Computed values

Experiment gives HgTe (phase not stated) a band gap of 0.0 eV (zero-gap material).
Task: estimate the PBEsol+D3(BJ) result for wurtzite mercury telluride.
Answer: calculated E_gap 0.0 eV

Task: estimate the LDA result for NbW3S5Te3 (Cm, no. 8).
Answer: calculated E_gap 0.0 eV

Task: estimate the r2SCAN+rVV10 result for a neutral V vacancy in VSnTe4 (P2/m) (24-atom cell, from the pure elements) (remark: doubtful: it includes the strain energy of another functional's geometry).
Answer: E_f 2.5 eV

Task: estimate the AM05 result for SrCuOS (Pm, no. 6).
Answer: DOS within ~0.4 eV of E_F 0.326 states/eV per atom